First-principles data

4H-silicon carbide (P6₃mc, No. 186), pair made of vanadium on the Si site and a C-site vacancy, 4H polytype, charge +1, spin 1, on the hexagonal site of C and the hexagonal site of Si, about C3v symmetry, nucleus: Si with 4 C at 1.86 to 1.90 Å, 3.09 Å from the atom with the most spin, mean of 6 alike
functional: HSE06
remark: the isotropic part lacks core polarization
principal ²⁹Si hyperfine value (smallest in size): -11.6 MHz
principal ²⁹Si hyperfine value (middle in size): -11.7 MHz
principal ²⁹Si hyperfine value (largest in size): -13.6 MHz